IrRh₇ (Fm-3m)
functional: DFT (r2SCAN)
electronic density of states N(E_F) with SO coupling: 1.20 per eV per atom
cohesive energy with SOC: 5.41 eV/atom

WCsF₇ (Pa-3)
functional: DFT (r2SCAN)
electron effective mass m_n* (density of states): 40 mₑ
effective density of states in the conduction band at 300 K: 6.4e+21 per cm³
energy difference between the first and second conduction bands: 0.00 eV
energy separation ΔE to the next valence band: 0.00 eV

Al₇Ir₄Ca₃ (C2/m)
functional: DFT (r2SCAN)
mean Ca Bader volume: 12.7 Å3
mean Ir Bader volume: 37.3 Å3
mean Al Bader volume: 9.7 Å3

PtMoNb₆ (I4/mmm)
functional: DFT (r2SCAN)
interband imaginary permittivity ε″ at 0.5 eV: 114
interband imaginary permittivity ε″ at 0.75 eV: 77
interband imaginary permittivity ε″ at 1 eV: 64
interband imaginary permittivity ε″ at 1.25 eV: 47
interband imaginary permittivity ε″ at 1.5 eV: 40
interband imaginary permittivity ε″ at 2 eV: 30